DFT results

1. single Ti adatom on 3%-biaxially-tensile-strained monolayer MoS2: rev-vdW-DF2 (remark: the same calculation in r2SCAN+rVV10 missed its lab check on barriers; assumes that the spin changes freely along the path; functionals disagree on its spin) adatom migration barrier for hopping in the most favourable direction 0.798 eV